- α-Al2O3 [R-3c], Hf on Al's site next to interstitial H, net spin 0 μB at charge +2 and 1 μB at charge +1, in a metastable form at charge +1: HSE06 (remark: one charge is never the lowest (negative U); the pair isn't bound at some charges; such values missed their lab check) FWHM at 0 K of the luminescence from hole capture by a centre of charge +1 0.70 eV
- HfZrO4 [Pc], Si on Hf's site next to a vacancy of O, on the O site with 2 Hf + 1 Zr neighbours at a mean 2.11 Å, net spin 0 μB at charge 0 and 1 μB at charge -1, in a metastable form at charge 0: DD-r²SCAN (remark: one vibration describes it poorly; the host also self-traps holes; such values missed their lab check) FWHM at 0 K of the luminescence from hole capture by a centre of charge -1 0.41 eV
- 2H-MoS2 [P63/mmc], C on S's site, net spin 0 μB at charge 0 and 1 μB at charge -1: DD-r²SCAN (remark: such values missed their lab check) spectral width of the emission at T = 0 K (e⁻ capture, initial q = 0) 0.18 eV, FWHM at 0 K of the luminescence from hole capture by a centre of charge -1 0.13 eV
- ZnGaInO$_4$ [No. 10], H in an interstitial position paired with a substitutional N impurity at the O site, ordered cation arrangement, at the O site with 2 Ga and 2 Zn nearest neighbours, mean distance 2.03 Å, net magnetization 1 μB in charge state +1 and 0 μB in charge state 0, metastable structure in charge state +1: HISS (remark: one charge is never the lowest (negative U); the pair isn't bound at some charges; such values missed their lab check) spectral width of the emission at T = 0 K (e⁻ capture, initial q = +1) 0.49 eV
- diamond cubic Si [No. 227], Ni in an interstitial position paired with a substitutional In impurity, spin magnetic moments of 1 and 0 μB in charge states 0 and -1, respectively, metastable in charge state -1: r2SCAN (remark: such values missed their lab check) spectral width of the emission at T = 0 K (e⁻ capture, initial q = 0) 0.07 eV, FWHM at 0 K of the luminescence from hole capture by a centre of charge -1 0.07 eV
- zinc-blende AlAs, substitutional Cr impurity at the Al site, total magnetic moment 2 μB for q = +1 and 3 μB for q = 0: r2SCAN (remark: may be a broken-symmetry spin state; such values missed their lab check) spectral width of the emission at T = 0 K (e⁻ capture, initial q = +1) 0.15 eV, FWHM at 0 K of the luminescence from hole capture by a centre of charge 0 0.14 eV
- zinc-blende GaAs [F-43m], N on As's site next to interstitial H, net spin 1 μB at charge 0 and 0 μB at charge -1, in a metastable form at charge -1: r2SCAN (remark: one charge would lose its carrier to a band; such values missed their lab check) FWHM at 0 K of the luminescence from hole capture by a centre of charge -1 0.17 eV
- monoclinic HfO$_2$ [No. 14], substitutional La impurity at the Hf site paired with a substitutional C impurity at the O site, O site in a shell of 3 Hf, mean radius 2.08 Å, charge states +3 and +2 with net moments of 0 μB and 1 μB respectively: HSE06 (remark: it has rearranged away from the named sites; the host also self-traps holes; such values missed their lab check) FWHM at 0 K of the luminescence from hole capture by a centre of charge +2 0.63 eV